DFT results

Calculations on a rock salt nickel monohydride(001) slab (9.3 Å thick film) with WC (remark: doubtful) yield a density of states within about 0.2 eV of the Fermi level of 0.535 states/eV per atom.
Calculations on P at the O position (next to 1 W) in tetragonal tungstic oxide (P4/nmm, #129) (-0.8% (001) epitaxial strain, dopant fraction 1/24) with revPBE (remark: doubtful: it relaxed to a cell whose proportions differ from the given one's by over 8%) yield a substitution energy of 5.25 eV.
Calculations on Ag₄Bi₄Se₇S (R3m, #160) with GGA-PBEsol yield a lattice constant a of 8.228 Å and a lattice constant c of 19.20 Å.
With LDA, we obtain for 3R-molybdenum(IV) selenide (R3m, #160) a mean electron mass of 0.55 electron masses. Experimentally, MoSe2 (P63/mmc) has an electron mass of 0.8 m_e (monolayer).